Calculated properties

When an isolated neutral Ga–Y atom pair (b = 0 trajectory on the lowest electronic state found, as a function of relative translational energy) is calculated with scalar-relativistic Hartree-Fock (remark: not checked against measurements), the minimum interatomic separation R_min in a collision at 1 eV is 2.226 Å, the minimum interatomic separation R_min in a collision at 3 eV is 2.034 Å, the minimum interatomic separation R_min in a collision at 10 eV is 1.719 Å, the minimum interatomic separation R_min in a collision at 30 eV is 1.405 Å, the minimum interatomic separation R_min in a collision at 100 eV is 1.089 Å and the minimum interatomic separation R_min in a collision at 300 eV is 0.830 Å.